compound & symmetry & functional & result \\
\hline
C$_2$La$_2$Mo & P4$_2$/mnm & r²SCAN & occupied C 2p band center relative to the Fermi level -3.09 eV \\
ZrTeS & Pm & r2SCAN+rVV10 & occupied S 3p band center relative to the Fermi level -4.07 eV \\